With r2SCAN on r2SCAN+rVV10 geometries, we obtain for one He atom in amorphous Y2O3 network (remark: not checked against measurements; a learned potential made the glass; in some cells counted from a lower form of the glass) a solution energy E_sol at the lowest-energy site (gas-phase reference, negative = bound, median over 5 simulation cells) of 0.30 eV.

With r2SCAN on r2SCAN+rVV10 geometries, we obtain for one triplet O2 molecule in amorphous Na2Si2O5 network (remark: not checked against measurements; a learned potential made the glass; the search can miss sites where the gas takes an electron or reacts) a solution energy E_sol at the lowest-energy site (gas-phase reference, negative = bound, median over 5 simulation cells) of 0.10 eV.

Calculations on one HCl molecule in amorphous GeSe2 network with rev-vdW-DF2 on r2SCAN+rVV10 geometries (remark: not checked against measurements; a learned potential made the glass; in some cells counted from a lower form of the glass) yield a solution energy E_sol at the lowest-energy site (gas-phase reference, negative = bound, median over 5 simulation cells) of -0.46 eV.

Calculations on one H2 molecule in amorphous HfAl2O5 network with PBE0-D3(BJ) on r2SCAN+rVV10 geometries (remark: not checked against measurements; a learned potential made the glass; for the intact gas, which may also react with the glass) yield a solution energy E_sol at the lowest-energy site (gas-phase reference, negative = bound, median over 5 simulation cells) of 0.19 eV.

Calculations on one He atom in amorphous SiOₓ with x = 1.5 (modelled as Si44O66) with PBE0-D3(BJ) on r2SCAN+rVV10 geometries (remark: not checked against measurements; the glass is a bond-switching model) yield a solution energy E_sol at the lowest-energy site (gas-phase reference, negative = bound, median over 5 simulation cells) of -0.05 eV.

Calculations on one H2 molecule in amorphous Zr2Al2O7 with rev-vdW-DF2 on r2SCAN+rVV10 geometries (remark: not checked against measurements; a learned potential made the glass; for the intact gas, which may also react with the glass) yield a solution energy E_sol at the lowest-energy site (gas-phase reference, negative = bound, median over 5 simulation cells) of 0.21 eV.